1. LiNa2S4Ta (#111), under uniaxial strain of -2% in the [100] direction: r²SCAN (remark: without LO-TO splitting) ω_max(Γ) 444 1/cm